Within hybrid DFT (HSE06), the (010) surface of thallium lead iodide [Cmcm] (terminated by a half layer of Tl over 2 I, from the bulk band edges) is found to have an electron affinity of 3.0 eV.

As_Zn in zinc oxide (growth conditions giving the lowest defect formation energy) was studied in r2SCAN with HSE06 band edges (remark: further charges may be stable), where its formation energy with Fermi level in mid gap equals 0.40 eV.